DFT results

tetragonal Ni15CuGe4 [No. 123] / r²SCAN / ωp 2.34 eV / root-mean-square Fermi velocity 1.80 ×10⁵ m/s / ρλ 19.7 ×10⁻¹⁶ Ω m² / lowest free-carrier plasma energy 1.60 eV / ħω_p (max) 2.63 eV / resistivity scaling figure of merit ρλ for the best axis 15.5 ×10⁻¹⁶ Ω m²
tetragonal NiPt5 [No. 123] / r²SCAN / ωp 7.10 eV / root-mean-square Fermi velocity 5.22 ×10⁵ m/s / ρλ 5.97 ×10⁻¹⁶ Ω m² / lowest free-carrier plasma energy 6.31 eV / ħω_p (max) 7.46 eV / resistivity scaling figure of merit ρλ for the best axis 5.50 ×10⁻¹⁶ Ω m²
CaPd3P [P4/nmm] / r²SCAN / ωp 3.48 eV / root-mean-square Fermi velocity 4.27 ×10⁵ m/s / ρλ 18.9 ×10⁻¹⁶ Ω m² / lowest free-carrier plasma energy 3.39 eV / ħω_p (max) 3.66 eV / resistivity scaling figure of merit ρλ for the best axis 15.4 ×10⁻¹⁶ Ω m²
orthorhombic Ti6Rh5Ge [No. 71] / r²SCAN / ωp 3.02 eV / root-mean-square Fermi velocity 2.71 ×10⁵ m/s / ρλ 16.6 ×10⁻¹⁶ Ω m² / lowest free-carrier plasma energy 2.35 eV / ħω_p (max) 3.85 eV / resistivity scaling figure of merit ρλ for the best axis 11.6 ×10⁻¹⁶ Ω m²
orthorhombic Sc6RhGa5 [No. 65] / r²SCAN / ωp 2.50 eV / root-mean-square Fermi velocity 3.31 ×10⁵ m/s / ρλ 29.5 ×10⁻¹⁶ Ω m² / lowest free-carrier plasma energy 2.25 eV / ħω_p (max) 2.67 eV / resistivity scaling figure of merit ρλ for the best axis 25.8 ×10⁻¹⁶ Ω m²
Ti5Te [Cmmm] / r²SCAN / ωp 2.09 eV / root-mean-square Fermi velocity 2.03 ×10⁵ m/s / ρλ 24.3 ×10⁻¹⁶ Ω m² / lowest free-carrier plasma energy 1.58 eV / ħω_p (max) 2.49 eV / resistivity scaling figure of merit ρλ for the best axis 18.2 ×10⁻¹⁶ Ω m²
MgInSn2 [Cmcm] / r²SCAN / ωp 6.21 eV / root-mean-square Fermi velocity 9.69 ×10⁵ m/s / ρλ 13.1 ×10⁻¹⁶ Ω m² / lowest free-carrier plasma energy 5.52 eV / ħω_p (max) 6.94 eV / resistivity scaling figure of merit ρλ for the best axis 10.9 ×10⁻¹⁶ Ω m²
orthorhombic Fe2CoAl [No. 47] / r²SCAN / ωp 5.32 eV / root-mean-square Fermi velocity 4.58 ×10⁵ m/s / ρλ 9.56 ×10⁻¹⁶ Ω m² / lowest free-carrier plasma energy 5.22 eV / ħω_p (max) 5.48 eV / resistivity scaling figure of merit ρλ for the best axis 9.30 ×10⁻¹⁶ Ω m²
Na3Mn2CrSe6 [C2/m] / r²SCAN / ωp 1.45 eV / root-mean-square Fermi velocity 2.38 ×10⁵ m/s / ρλ 59.4 ×10⁻¹⁶ Ω m² / lowest free-carrier plasma energy 1.10 eV / ħω_p (max) 1.61 eV / resistivity scaling figure of merit ρλ for the best axis 50.0 ×10⁻¹⁶ Ω m²
tetragonal MgTi2Pt2 [No. 127] / r²SCAN / ωp 3.36 eV / root-mean-square Fermi velocity 4.05 ×10⁵ m/s / ρλ 19.1 ×10⁻¹⁶ Ω m² / lowest free-carrier plasma energy 2.27 eV / ħω_p (max) 4.84 eV / resistivity scaling figure of merit ρλ for the best axis 9.92 ×10⁻¹⁶ Ω m²
Pd3PtIn [P-1] / r²SCAN / ωp 4.22 eV / root-mean-square Fermi velocity 4.81 ×10⁵ m/s / ρλ 14.7 ×10⁻¹⁶ Ω m² / lowest free-carrier plasma energy 3.87 eV / ħω_p (max) 4.80 eV / resistivity scaling figure of merit ρλ for the best axis 12.1 ×10⁻¹⁶ Ω m²
Sr3Au3Zn2 [Cmcm] / r²SCAN / ωp 3.23 eV / root-mean-square Fermi velocity 4.17 ×10⁵ m/s / ρλ 21.9 ×10⁻¹⁶ Ω m² / lowest free-carrier plasma energy 2.49 eV / ħω_p (max) 3.74 eV / resistivity scaling figure of merit ρλ for the best axis 16.9 ×10⁻¹⁶ Ω m²
tetragonal Zr3Al5 [No. 139] / r²SCAN / ωp 4.21 eV / root-mean-square Fermi velocity 5.46 ×10⁵ m/s / ρλ 15.8 ×10⁻¹⁶ Ω m² / lowest free-carrier plasma energy 3.31 eV / ħω_p (max) 4.59 eV / resistivity scaling figure of merit ρλ for the best axis 13.5 ×10⁻¹⁶ Ω m²
Sc4RuCu3 [P4/mmm] / r²SCAN / ωp 4.82 eV / root-mean-square Fermi velocity 4.87 ×10⁵ m/s / ρλ 10.8 ×10⁻¹⁶ Ω m² / lowest free-carrier plasma energy 4.81 eV / ħω_p (max) 4.83 eV / resistivity scaling figure of merit ρλ for the best axis 10.8 ×10⁻¹⁶ Ω m²
tetragonal Au2AgGa [No. 123] / r²SCAN / ωp 8.29 eV / root-mean-square Fermi velocity 12.2 ×10⁵ m/s / ρλ 9.24 ×10⁻¹⁶ Ω m² / lowest free-carrier plasma energy 7.50 eV / ħω_p (max) 8.66 eV / resistivity scaling figure of merit ρλ for the best axis 8.39 ×10⁻¹⁶ Ω m²
tetragonal Na3CmF8 [No. 139] / r²SCAN / ωp 1.07 eV / root-mean-square Fermi velocity 1.23 ×10⁵ m/s / ρλ 57.0 ×10⁻¹⁶ Ω m² / lowest free-carrier plasma energy 0.21 eV / ħω_p (max) 1.30 eV / resistivity scaling figure of merit ρλ for the best axis 38.9 ×10⁻¹⁶ Ω m²
hexagonal ordered Nb2Sn0.5Si0.5C [No. 187] / r²SCAN / ωp 4.27 eV / root-mean-square Fermi velocity 4.51 ×10⁵ m/s / ρλ 14.8 ×10⁻¹⁶ Ω m² / lowest free-carrier plasma energy 2.63 eV / ħω_p (max) 4.89 eV / resistivity scaling figure of merit ρλ for the best axis 11.3 ×10⁻¹⁶ Ω m²
tetragonal Sc3Bi [No. 139] / r²SCAN / ωp 2.82 eV / root-mean-square Fermi velocity 3.66 ×10⁵ m/s / ρλ 24.6 ×10⁻¹⁶ Ω m² / lowest free-carrier plasma energy 2.07 eV / ħω_p (max) 3.12 eV / resistivity scaling figure of merit ρλ for the best axis 20.3 ×10⁻¹⁶ Ω m²
orthorhombic HfNbMo6 [No. 38] / r²SCAN / ωp 6.79 eV / root-mean-square Fermi velocity 7.40 ×10⁵ m/s / ρλ 8.41 ×10⁻¹⁶ Ω m² / lowest free-carrier plasma energy 6.46 eV / ħω_p (max) 7.24 eV / resistivity scaling figure of merit ρλ for the best axis 7.63 ×10⁻¹⁶ Ω m²
Ta2WMo [Fm-3m] / r²SCAN / ωp 8.01 eV / root-mean-square Fermi velocity 7.43 ×10⁵ m/s / ρλ 6.59 ×10⁻¹⁶ Ω m²
tetragonal LaCu9Al4 [No. 140] / r²SCAN / ωp 3.84 eV / root-mean-square Fermi velocity 4.29 ×10⁵ m/s / ρλ 15.6 ×10⁻¹⁶ Ω m² / lowest free-carrier plasma energy 3.48 eV / ħω_p (max) 4.48 eV / resistivity scaling figure of merit ρλ for the best axis 11.3 ×10⁻¹⁶ Ω m²
orthorhombic Ca3Pd3Ag [No. 63] / r²SCAN / ωp 3.63 eV / root-mean-square Fermi velocity 5.60 ×10⁵ m/s / ρλ 21.8 ×10⁻¹⁶ Ω m² / lowest free-carrier plasma energy 3.47 eV / ħω_p (max) 3.83 eV / resistivity scaling figure of merit ρλ for the best axis 19.1 ×10⁻¹⁶ Ω m²
tetragonal ZrTi2Pt9 [No. 123] / r²SCAN / ωp 2.03 eV / root-mean-square Fermi velocity 3.97 ×10⁵ m/s / ρλ 57.1 ×10⁻¹⁶ Ω m² / lowest free-carrier plasma energy 1.71 eV / ħω_p (max) 2.17 eV / resistivity scaling figure of merit ρλ for the best axis 55.9 ×10⁻¹⁶ Ω m²
tetragonal CaNiZnGe2 [No. 119] / r²SCAN / ωp 4.93 eV / root-mean-square Fermi velocity 6.40 ×10⁵ m/s / ρλ 13.4 ×10⁻¹⁶ Ω m² / lowest free-carrier plasma energy 4.75 eV / ħω_p (max) 5.27 eV / resistivity scaling figure of merit ρλ for the best axis 11.3 ×10⁻¹⁶ Ω m²
rhombohedral bismuth nickelate [No. 146] / r²SCAN+U / ωp 1.18 eV / root-mean-square Fermi velocity 2.07 ×10⁵ m/s / ρλ 81.6 ×10⁻¹⁶ Ω m² / lowest free-carrier plasma energy 1.00 eV / ħω_p (max) 1.27 eV / resistivity scaling figure of merit ρλ for the best axis 72.0 ×10⁻¹⁶ Ω m²
Y3IrPtAl2Sn2 [Amm2] / r²SCAN / ωp 3.10 eV / root-mean-square Fermi velocity 4.51 ×10⁵ m/s / ρλ 24.7 ×10⁻¹⁶ Ω m² / lowest free-carrier plasma energy 2.71 eV / ħω_p (max) 3.56 eV / resistivity scaling figure of merit ρλ for the best axis 18.3 ×10⁻¹⁶ Ω m²
CaPt3P [P4mm] / r²SCAN / ωp 5.00 eV / root-mean-square Fermi velocity 5.62 ×10⁵ m/s / ρλ 12.6 ×10⁻¹⁶ Ω m² / lowest free-carrier plasma energy 4.29 eV / ħω_p (max) 6.17 eV / resistivity scaling figure of merit ρλ for the best axis 8.69 ×10⁻¹⁶ Ω m²
tetragonal CuAu2Zn [No. 119] / r²SCAN / ωp 8.45 eV / root-mean-square Fermi velocity 12.2 ×10⁵ m/s / ρλ 8.54 ×10⁻¹⁶ Ω m² / lowest free-carrier plasma energy 8.14 eV / ħω_p (max) 9.04 eV / resistivity scaling figure of merit ρλ for the best axis 7.43 ×10⁻¹⁶ Ω m²
tetragonal NbNiCuZn [No. 99] / r²SCAN / ωp 5.89 eV / root-mean-square Fermi velocity 5.29 ×10⁵ m/s / ρλ 8.01 ×10⁻¹⁶ Ω m² / lowest free-carrier plasma energy 4.69 eV / ħω_p (max) 6.41 eV / resistivity scaling figure of merit ρλ for the best axis 6.94 ×10⁻¹⁶ Ω m²
tetragonal MgIn2Sn2 [No. 127] / r²SCAN / ωp 6.08 eV / root-mean-square Fermi velocity 9.59 ×10⁵ m/s / ρλ 13.7 ×10⁻¹⁶ Ω m² / lowest free-carrier plasma energy 5.73 eV / ħω_p (max) 6.71 eV / resistivity scaling figure of merit ρλ for the best axis 11.7 ×10⁻¹⁶ Ω m²
AgTi3S6 [P-31c] / r²SCAN / ωp 2.21 eV / root-mean-square Fermi velocity 3.03 ×10⁵ m/s / ρλ 32.5 ×10⁻¹⁶ Ω m² / lowest free-carrier plasma energy 1.04 eV / ħω_p (max) 2.60 eV / resistivity scaling figure of merit ρλ for the best axis 23.7 ×10⁻¹⁶ Ω m²
tetragonal MgMoPd6 [No. 123] / r²SCAN / ωp 2.94 eV / root-mean-square Fermi velocity 3.92 ×10⁵ m/s / ρλ 24.0 ×10⁻¹⁶ Ω m² / lowest free-carrier plasma energy 1.01 eV / ħω_p (max) 3.53 eV / resistivity scaling figure of merit ρλ for the best axis 16.6 ×10⁻¹⁶ Ω m²